DFT results

Formula  Space group  Case  Theory  Remark  IP [eV]  experiment
Al5P4As(11-20)  R3m  7.8 Å thick  HSE  -  6.1  -
ZrPt3SeS7  -  2D sheet  r²SCAN  doubtful  6.5  -
α-SnS  Pnma  (110) surface, 3.8 Å film  GGA-PBE  -  5.3  SnS (Pnma): ionisation energy 4.71 eV (single crystal, 300 K, XPS)
Cd3SSeTe(010)  Imm2  8.8 Å thick  PBE+D3  -  5.4  -
InGa2AlP4(010)  Cm  9.9 Å thick  GGA-PBE  -  5.4  -
rock-salt RbH(110)  -  12.6 Å thick  TPSS  -  3.3  -
GeSb2SeTe3  R3m  2D sheet, 1L nanosheet  DFT-LDA  doubtful  5.2  -
wurtzite GaSb(11-20)  P6_3mc  6.4 Å thick  DFT-LDA  -  5.1  GaSb (F-43m): ionisation energy 4.8 eV (photoemission threshold)